LAK run on Cd2Mg2S3Te in Pmmm finished: density of states within about 0.2 eV of the Fermi energy = 0.044 states/eV per atom
PBE run on LiFe2CuO6 in R32 (remark: not the ground state; doubtful) finished: density of states within about 0.2 eV of the Fermi energy = 0.461 states/eV per atom, near-E_F spin polarization = -77.54 %
PBE run on CrFeSTe in P3m1 (remark: doubtful: the run may have ended in a false, metastable or unconverged electronic or spin state) finished: density of states within about 0.2 eV of the Fermi energy = 1.163 states/eV per atom, Fermi velocity averaged over the Fermi surface = 1.429 10⁵ m/s, maximum site-projected spin moment = 0.000 μ_B
LDA run on PtAuRuAl in Pmmm, at 9 GPa finished: density of states within about 0.2 eV of the Fermi energy = 0.825 states/eV per atom, Fermi velocity averaged over the Fermi surface = 3.867 10⁵ m/s
LDA run on Zn2SmNd in Fm-3m finished: density of states within about 0.2 eV of the Fermi energy = 4.680 states/eV per atom, Fermi velocity averaged over the Fermi surface = 0.654 10⁵ m/s, near-E_F spin polarization = 86.96 %, maximum site-projected spin moment = 6.030 μ_B
PBE run on Ir2PtCoSi4 in Pm finished: density of states within about 0.2 eV of the Fermi energy = 0.249 states/eV per atom
r²SCAN+rVV10 run on MoVS2Te2 in P-6m2 finished: density of states within about 0.2 eV of the Fermi energy = 0.229 states/eV per atom, near-E_F spin polarization = -65.13 %, maximum site-projected spin moment = 1.063 μ_B
optB88-vdW run on Ni3Cu3Sn2 in Amm2, -0.75% biaxial strain in the (001) plane finished: density of states within about 0.2 eV of the Fermi energy = 0.512 states/eV per atom